Calculated properties

amorphous oxide of Ga and Zn in the atomic ratio 1:2, Zn atom (bonded to 4 O; 3.96 Å from the defect) at an O vacancy (charge +2; the missing O was bonded to 1 Ga and 3 Zn; nearest metals Ga at 2.1 Å, Zn at 2.3 Å, Zn at 2.4 Å, Zn at 2.5 Å and Zn at 3.2 Å); r²SCAN (remark: such values missed their lab check; a learned potential made the glass); quadrupole coupling C_Q of ⁶⁷Zn: -12.6 MHz; field-gradient asymmetry η: 0.13
reaction SiH$_2$(N(CH$_3$)$_2$)(OH)(g) + H$_2$O(g) → SiH(N(CH$_3$)$_2$)(OH)$_2$(g) + H$_2$(g); transition-state theory with Eckart tunneling on CCSD(T)//ωB97X-D3(BJ) (remark: the same calculation in ωB97M-V missed its lab check on rates); log10 of the rate constant in cm³ molecule⁻¹ s⁻¹ (100 °C, high-pressure limit): -31.9; log10 of the rate constant in cm³ molecule⁻¹ s⁻¹ (200 °C, high-pressure limit): -28.3; log10 of the rate constant in cm³ molecule⁻¹ s⁻¹ (300 °C, high-pressure limit): -25.8; log10 of the rate constant in cm³ molecule⁻¹ s⁻¹ (400 °C, high-pressure limit): -24.1
substitutional fluorine impurity (F_O) in an amorphous oxide of In and Zn in the atomic ratio 1:1, mean of the values at the individual sites; DD-PBE0 + transition-state theory with r2SCAN prefactors (remark: a learned potential made the glass; not checked against measurements; a lower hop is often missed; one hop doesn't show how mobile it is); log10 of the lowest-barrier hop's rate per second (charge +1, F moves to another place, at 100 °C): -10.8; log10 of the lowest-barrier hop's rate per second (charge +1, F moves to another place, at 250 °C): -3.9; log10 of the lowest-barrier hop's rate per second (charge +1, F moves to another place, at 400 °C): -0.1
gaseous Co(tmeda)(C4H14NSi2)2 (C4H14NSi2 has SMILES C[SiH](C)[N-][SiH](C)C), from the crystal structure (P21/c, Z = 4, primitive cell); r2SCAN on an unrelaxed geometry taken from a crystal; energy of the S = 1/2 state relative to the S = 3/2 state: 75 kJ/mol; energy of the S = 5/2 state relative to the S = 3/2 state: 366 kJ/mol